NaPrFeAlO6 in P21/m by r2SCANh -> density 5.55 g/cm³, energy above competing phases 91 meV/atom
CdAs2 in C2221 by r2SCAN -> density 5.16 g/cm³, energy above competing phases 39 meV/atom, cohesive energy 2.38 eV/atom [experimental value: CdAs2 (tetragonal, I4122): density 5.88 g/cm³]
Nb4C3N in I4/mmm by r2SCAN -> density 7.86 g/cm³, cohesive energy 7.44 eV/atom, states at Fermi level 0.376 per eV per atom
Fe2Co7Al2B8 in I-4m2 by r2SCAN -> density 6.87 g/cm³, energy above competing phases 28 meV/atom, cohesive energy 5.51 eV/atom, states at Fermi level 0.33 per eV per atom
Li3Pd2Be13 in P-6m2 by r2SCAN -> density 3.37 g/cm³, energy above competing phases 74 meV/atom, cohesive energy 3.60 eV/atom, states at Fermi level 0.31 per eV per atom
Lu3Ga5O12 garnet by r2SCAN -> density 7.85 g/cm³, energy above competing phases -24 meV/atom, cohesive energy 5.85 eV/atom
CrRh3O6 in Pc by r2SCAN -> density 7.32 g/cm³, energy above competing phases 11 meV/atom, cohesive energy 4.95 eV/atom
cristobalite-type PON in I212121 by r2SCAN -> density 2.73 g/cm³, energy above competing phases -57 meV/atom, cohesive energy 4.94 eV/atom
Mg2AgBi2 in C2/m by r2SCAN+rVV10 -> density 7.15 g/cm³, energy above competing phases 176 meV/atom, cohesive energy 2.41 eV/atom, states at Fermi level 0.14 per eV per atom
MnPt2Be2 in Immm by r2SCAN -> density 12.06 g/cm³, energy above competing phases 115 meV/atom, cohesive energy 5.02 eV/atom, states at Fermi level 0.29 per eV per atom
TiWO5 in P4/n by r2SCAN+U -> density 5.50 g/cm³, energy above competing phases 90 meV/atom
hexagonal Bi2Ge2Te5 by r2SCAN+rVV10 -> density 7.14 g/cm³, energy above competing phases 35 meV/atom, cohesive energy 3.01 eV/atom [experimental value: density 7.28 g/cm³ (trigonal, 87 K, from X-ray cell)]